Computed values

crystal, space group, method, result
NiAlAm3S7, "P63, #173", r2SCAN shifted to the HSE06 gap, refractive index perpendicular to the c axis at 589 nm 1.61; refractive index along the c axis at 589 nm 1.84
Sr2Au9Bi, "R-3m, #166", r2SCAN meta-GGA, mean atoms-in-molecules (AIM) charge on Sr 1.43 e; mean atoms-in-molecules (AIM) charge on Au -0.35 e; mean atoms-in-molecules (AIM) charge on Bi 0.31 e
LiCd2GaSe4, "I-4, #82", r2SCAN+rVV10, electron DOS mass mde 0.17 m₀; Nc at room temperature 1.7e+18 per cm³; ΔE to next CB 1.54 eV; mh* 0.86 m₀; density-of-states mass md* for holes 2.1 m₀; NV (300 K) 7.7e+19 per cm³
La2Zn5Al3, "P-4m2, #115", r2SCAN meta-GGA, mean Bader basin volume V_Bader of La 23.3 Å3; mean Bader basin volume V_Bader of Zn 19.4 Å3; mean Bader basin volume V_Bader of Al 18.4 Å3